{"formula": "MgYGaO4", "sg": "I4mm", "xc": "PBE", "mean electron mass [electron masses]": 0.34}
{"formula": "ordered PbHf0.5Ti0.5O3", "sg": "P4mm", "xc": "SCAN", "mean electron mass [electron masses]": 0.87}
{"formula": "ordered PbHf0.5Zr0.5O3", "sg": "R3m", "xc": "PBE", "mean electron mass [electron masses]": 0.36}
{"formula": "SbInSe2Te", "sg": "R3m", "xc": "optB88-vdW", "remark": "doubtful: the gap is so narrow that the bands may be inverted", "mean electron mass [electron masses]": 0.25}
{"formula": "CsRbTeI6", "sg": "F-43m", "xc": "PBE", "mean electron mass [electron masses]": 0.31}
{"formula": "Li2CdSiSe4", "sg": "I-4", "case": "biaxially strained by +2.4% in the (001) plane", "xc": "GLLB-SC", "mean electron mass [electron masses]": 0.29}
{"formula": "ScAlO3", "sg": "I4/mcm", "xc": "MS2", "mean electron mass [electron masses]": 1.21}
{"formula": "ordered Sn0.25Ge0.5Si0.25O2", "sg": "Pm", "case": "-4.5% strain along [010], no Poisson relaxation", "xc": "rSCAN", "mean electron mass [electron masses]": 0.33}
{"formula": "ZnIn2Se4", "sg": "Aem2", "case": "-1.2% biaxial strain in the (001) plane", "xc": "PBEsol", "mean electron mass [electron masses]": 0.09}
{"formula": "ZrO2", "sg": "C2/m", "case": "on the lattice of TiO2", "xc": "r²SCAN", "remark": "doubtful: a control may not isolate what it is meant to, or may not be quite as described", "mean electron mass [electron masses]": 1.55}
{"formula": "YInGa2Al2Sb6", "sg": "Cm", "xc": "PBEsol", "remark": "doubtful: the gap is so narrow that the bands may be inverted", "mean electron mass [electron masses]": 0.05}
{"formula": "ordered In0.375Ga0.25Al0.375P", "sg": "Cm", "xc": "r²SCAN", "remark": "doubtful", "mean electron mass [electron masses]": 0.37}
{"formula": "ilmenite-type MnGeO3", "sg": "R-3", "xc": "PBEsol", "mean electron mass [electron masses]": 0.31}
{"formula": "2H β-GaSe", "xc": "r²SCAN", "remark": "doubtful", "mean electron mass [electron masses]": 0.13, "expt.": "electron mass = 0.5 m_e (hexagonal, in the basal plane)"}
{"formula": "cubic perovskite CsCdF3", "case": "+3.6% strain along [001], no Poisson relaxation", "xc": "PBE+D3", "mean electron mass [electron masses]": 0.39}
{"formula": "CdGeSi2O7", "sg": "C2", "xc": "PBEsol", "mean electron mass [electron masses]": 0.36}
{"formula": "TiSi2O6", "sg": "C222", "case": "lattice fixed to that of Si2GeO6", "xc": "r²SCAN", "remark": "doubtful", "mean electron mass [electron masses]": 3.58}
{"formula": "ordered Hg0.25Zn0.75Se0.25S0.25Te0.5", "sg": "Cm", "xc": "PBE", "mean electron mass [electron masses]": 0.05}
{"formula": "ordered Ba0.5Sr0.5HfO3", "sg": "P4/mmm", "case": "[010] axis strained uniaxially by -2%", "xc": "PBE+D3(BJ)-ATM", "mean electron mass [electron masses]": 0.47}
{"formula": "RbAgBrI", "sg": "R3m", "xc": "PBE+D3(BJ)", "mean electron mass [electron masses]": 0.27}
{"formula": "La2ScAlO6", "sg": "P4/mmm", "xc": "PBE", "mean electron mass [electron masses]": 0.66}
{"formula": "La2LuAlO6", "sg": "C2/m", "xc": "optB88-vdW", "mean electron mass [electron masses]": 0.84}
{"formula": "alpha-CsPbBr3", "xc": "LDA", "mean electron mass [electron masses]": 0.17}
{"formula": "BaNCTeCl", "sg": "P21/m", "case": "biaxially strained by -1.2% in the (100) plane", "xc": "PW91", "mean electron mass [electron masses]": 1.37}
{"formula": "ordered In0.5Ga0.25Al0.25P", "sg": "R3m", "case": "+2.4% strain along [11-20], no Poisson relaxation", "xc": "PBE", "mean electron mass [electron masses]": 0.09}
{"formula": "ordered ScIn0.5Ga0.5Se3", "sg": "R3", "case": "biaxially strained by -1% in the (0001) plane", "xc": "PBEsol", "remark": "doubtful: the gap is so narrow that the bands may be inverted", "mean electron mass [electron masses]": 0.45}
{"formula": "ordered Ba0.5Ca0.5TiO3", "sg": "Amm2", "xc": "WC", "remark": "doubtful", "mean electron mass [electron masses]": 0.69}
{"formula": "LiYSe2", "sg": "R-3m", "xc": "PBEsol", "mean electron mass [electron masses]": 0.40}
{"formula": "InBr", "case": "ultrathin sheet", "xc": "WC", "mean electron mass [electron masses]": 0.28}
{"formula": "Cd3SSe2", "sg": "I-4m2", "xc": "AM05", "mean electron mass [electron masses]": 0.07}
{"formula": "ordered SnGe1.5Si0.5N4", "sg": "C2", "xc": "PBE+D3", "mean electron mass [electron masses]": 0.18}
{"formula": "ordered Hf0.25Zr0.75O2", "sg": "Amm2", "case": "applied [001]–[010] shear of +1.8%", "xc": "PBEsol", "mean electron mass [electron masses]": 0.79}